Calculated properties

* otherwise H-covered Si(110), reaction SiH2Cl2(g) → SiHCl2* + H* (dissociative adsorption) at two top atoms that face each other across a trough (bare Si and bare Si), 1.25 nm² cell: transition-state theory on rev-vdW-DF2//r²SCAN+rVV10 (remark: r2SCAN+rVV10 missed its lab check on barriers; a barrierless path may exist) decadic logarithm of the rate per available site in 1/s, from the gas phase over the barrier, at 1 Torr and 400 °C 3.8, decadic logarithm of the rate per available site in 1/s, from the gas phase over the barrier, at 1 Torr and 600 °C 3.4, decadic logarithm of the rate per available site in 1/s, from the gas phase over the barrier, at 1 Torr and 800 °C 3.2, decadic logarithm of the rate per available site in 1/s, from the gas phase over the barrier, at 1 Torr and 1000 °C 3.1